Calculated properties

| Crystal | Symmetry | Theory | Result |
|---|---|---|---|
| In2ZrBr6 | P4/mnc | r2SCAN+rVV10 | ρ$_{calc}$ 4.70 g/cm³; energy above the convex hull of competing phases 5 meV/atom; E$_{coh}$ per atom 3.48 eV/atom |
| Hg1 Na2 O2 | I4/mmm, #139 | HSE06 | formation energy from the elements -1.06 eV/atom |
| Cs2 Pt3 Se4 | Fmmm, #69 | r2SCAN+rVV10 | CBM effective mass 1.02 m₀ |
| Cl1 F6 H1 K2 | P2$_1$/c, #14 | HSE06 | computed band-gap energy 5.94 eV |
| Ga1 Li1 N1 | P-3m1, #164 | HSE06 | magnetic moment 0.00 μB per atom |
| K1 S2 Se4 Th2 | Immm, #71 | r2SCAN+rVV10, from the optical spectrum | intraband plasma energy ħω_p 4.22 eV |
| Ti2AlB2 | Cmmm | PBEsol, Reuss's bound at 300 K | bulk modulus in the Reuss approximation at 300 K calculated with the PBEsol functional 168 GPa |
| La6 O12 U1 | R-3, #148 | r2SCAN | magnetic moment 0.00 μB per atom |